DFT results

According to HSE06 at r2SCAN's lattice, the niobium-nitrogen pair (Nb_{Hf}–N_{i}) in monoclinic hafnium(IV) oxide [P2_1/c, monoclinic] (q = 0, 3-coordinate O site, point group C1) (remark: the structure may be metastable in r2SCAN) has a bond length r(N–O) in the defect centre of 1.442 angstrom.